Computed values

At the r2SCAN meta-GGA level, an O atom (neighbours In at 2.09 Å (which has 6 O), In at 2.12 Å (4 O), In at 2.16 Å (5 O); 3.0 Å from the defect) at an O vacancy (charge +1; the missing O was bonded to 2 In and 1 Ga; nearest metals Ga at 1.8 Å, In at 2.1 Å, In at 2.4 Å, In at 2.8 Å and Ga at 3.4 Å) in non-crystalline In–Ga–Zn oxide with [In]:[Ga]:[Zn] = 2:1:1 (remark: not checked against measurements; a learned potential made the glass; this form is never the stable one in HSE06) shows a Fermi contact coupling A_iso of ¹⁷O of -44.9 MHz, a smallest-magnitude principal value of the ¹⁷O hyperfine tensor of -33.5 MHz, an intermediate-magnitude ¹⁷O A-tensor principal component of -33.8 MHz and a largest-magnitude principal value of the ¹⁷O hyperfine tensor of -67.4 MHz.
At the r2SCAN+rVV10 level, a free-standing wurtzite (P6_3mc) ZnO(0001) slab with 6 cation layers (2×2 cell, adsorbates: NH2⁻ (positive face) and H⁺ (negative face), coverage 2 per 36 Å² on each face) (remark: not checked against measurements; sensitive to the arrangement of H; the k-mesh can miss a band edge) shows a surface ionization energy at the positive end of the polarization of 4.62 eV, an IP (P⁻ surface) of 4.82 eV, an electron affinity of the positive polar surface of 3.22 eV, an electron affinity of the negative polar surface of 3.42 eV and a calculated band gap (counting any surface states) of 1.40 eV.
At the ωB97M-V//ωB97X-D3(BJ) level, the gas-phase ion-pair formation e⁻ + BMe2Et → BMe2⁺ + C2H5⁻ + e⁻ (remark: not checked against measurements) shows a thermodynamic threshold (T = 0 K) of 10.42 eV.
At the HSE06 (partly with r2SCAN force constants) + T-matrix and Boltzmann transport level, S_P in cubic AlP (defect charge +1, carrier-phonon scattering not included) (remark: the same calculation in r2SCAN missed its lab check on dopants that give free carriers; the defect's scattering is probably a little low) shows a κL at 300 K with 1 × 10¹⁷ defects/cm³ of 105 W/mK, a kL (300 K, defect conc. 1e18 cm⁻³) of 105 W/mK, a kL (300 K, defect conc. 1e19 cm⁻³) of 104 W/mK, a lattice thermal conductivity at 300 K for a defect concentration of 1 × 10²⁰ cm⁻³ of 97.5 W/mK and a phonon heat conductivity for 1 × 10²¹ defects per cubic centimeter at 300 K of 68.8 W/mK.